Simulation summary

SCAN+rVV10 predicts that ordered Fe2Sb0.5As0.5 (space group Imma) (remark: doubtful) has a cell volume per atom of 14.8 A^3/atom.